DFT results

[LDA] beta-Y2Si2O7 (space group C2/m), Rh substituting for Si, 1 in 6 (remark: doubtful: it includes the strain energy of another functional's geometry): ΔE_sub = 9.6 eV
[r²SCAN+SOC] hexagonal WRh3 (space group P6_3/mmc, #194), copper replacing tungsten (Cu_W), on 1 of 6 sublattice sites: ΔE_sub = 1.2 eV